DFT results

Formula	Space group	Case	Functional	Surface energy σ [J m-2]
cubic MoRuSi(110) surface	F-43m, cubic	6.1 Å film	PET-OMat-S (machine-learned potential)	2.28
wurtzite AlN	P63mc	(10-10) surface, 8.1 Å film	MEAM (force field)	1.61